Calculated properties

Within transition-state theory on ωB97M-V//r²SCAN+rVV10, the reaction O-H* + SiMe3(NMe2) → O-SiMe3* + HNMe2 (SiMe3(NMe2) = (dimethylamino)trimethylsilane) on aminated monoclinic HfO2(001), with 3.8 bridging NH2 and 3.8 bridging OH per nm² (1.06 nm² cell, gas at 10 Pa) (remark: r2SCAN+rVV10 missed its lab check on sticking probabilities; an approximate top, which may be no true saddle; the slab has a lower form; with estimated vibrations) is found to have a log10 of the rate constant from the adsorbed state in s⁻¹ at 250 °C of -8.8. The reaction HfCl4 → HfCl3* + Cl* (opening one of the surface's Si-O bonds) on α-cristobalite SiO2(101) with 4.9 OCH3 per nm² (1.63 nm² cell, gas at 10 Pa) was studied in transition-state theory on optB88-vdW//r²SCAN+rVV10 (remark: r2SCAN+rVV10 missed its lab check on sticking probabilities; a higher saddle may lie on the way; with estimated vibrations), where its log10 of the rate constant from the adsorbed state in s⁻¹ at 250 °C equals -5.3.